Computed values

| Formula | Space group | Functional | Lowest ω_opt(Γ) (< 0 if imaginary) [cm-1] | Direction-averaged lattice contribution to the thermal conductivity at 300 K [W/mK] | κL (⊥ c, 300 K) [W/mK] | κph ∥ c at 300 K [W/mK] | Isotopically pure lattice thermal conductivity κ_pure at 300 K, averaged over x, y and z [W/mK] |
|---|---|---|---|---|---|---|---|
| SnSi₂ | I4₁/amd | r2SCAN | 77.09 | 46.32 | 53.48 | 32.00 | 54.18 |